FrMoO<sub>3</sub>F [P4bm, #100] by r2SCAN with spin-orbit coupling => VB-edge spin splitting Δ<sub>v</sub> from r2SCAN 0.000 meV, linear-in-k spin-splitting parameter of the valence band edge from r²SCAN 0.01 eV Å, relative weight of the Rashba component in the r2SCAN valence-band-edge spin texture 0.00 %, CB-edge spin splitting Δ<sub>c</sub> from r2SCAN 0.000 meV, r²SCAN linear spin-splitting constant α<sub>CBM</sub> 0.00 eV Å
LiTl<sub>2</sub>CuSiTe<sub>4</sub> [Ima2, #46] by r2SCAN with spin-orbit coupling => VB-edge spin splitting Δ<sub>v</sub> from r2SCAN 3 meV, CB-edge spin splitting Δ<sub>c</sub> from r2SCAN 0.000 meV, r²SCAN linear spin-splitting constant α<sub>CBM</sub> 0.13 eV Å, r2SCAN Rashba fraction of the CBM spin texture 100 %, uniaxial spin fraction at the CB edge (r2SCAN) 50 %
Sb<sub>2</sub>Si<sub>3</sub>S<sub>6</sub> [P-1, #2] by r2SCAN with spin-orbit coupling => VB-edge spin splitting Δ<sub>v</sub> from r2SCAN 0.000 meV, linear-in-k spin-splitting parameter of the valence band edge from r²SCAN 0.00 eV Å, relative weight of the Rashba component in the r2SCAN valence-band-edge spin texture 0.00 %, CB-edge spin splitting Δ<sub>c</sub> from r2SCAN 0.000 meV, r²SCAN linear spin-splitting constant α<sub>CBM</sub> 0.00 eV Å